DFT results

* Cu2LuMg (space group Fm-3m, cubic): r²SCAN bulk modulus 81 GPa
* cubic NZr, [001]–[110] shear strain: +1.5%: r²SCAN density of states within about 0.2 eV of the Fermi level 0.323 states/eV per atom, mean Fermi velocity 10.42 10⁵ m/s, energy relative to the unstrained cell 0.928 meV/atom, shear stress 1.725 GPa